DFT results

Compound  Symmetry  Case  Method  Result  measured
InMoN2  P3m1  -  r2SCAN meta-GGA  density 7.55 g/cm³; cohesive energy 4.67 eV/atom; states at Fermi level 0.30 per eV per atom  -
CsTl₄InAl₄Ge₅O₂₀  P4̄  -  HSE06, of the electrons alone, at long wavelengths  refractive index 1.652; birefringence 0.036  -
ordered ZnSe₀.₂₅S₀.₇₅  P6₃mc  -  HSE06 hybrid DFT  computed band gap 3.14 eV  -
alpha-PbO2-type SnO2  Pbcn  temperature: 300, grain: 20  Boltzmann equation in r2SCAN  mean lattice thermal conductivity at 300 K by the Boltzmann equation in r2SCAN 28.01 W/(m K); lattice thermal conductivity in its worst direction at 300 K by the Boltzmann equation in r2SCAN 25.14 W/(m K); ratio of the best direction's lattice thermal conductivity to the worst's at 300 K by the Boltzmann equation in r2SCAN 1.25; mean width of the phonons, as a share of their frequency, at 300 K by the Boltzmann equation in r2SCAN 0.70 %; share of the lattice thermal conductivity that is tunnelling between modes at 300 K by the Boltzmann equation in r2SCAN 0.95 %; mean lattice thermal conductivity in r2SCAN at 300 K in grains of 20 nm 7.5 W/(m K)  SnO2 (P42/mnm): thermal conductivity 30.3 W/(m K) (ceramic, 311 K, 98% SnO2, bulk density 6.62 g/cm3)